{"compound": "La6RhCo", "space_group": "R-3", "system": "(10-10) surface, 9.7 Å film", "method": "DFT-r2SCAN", "WF [eV]": 2.66}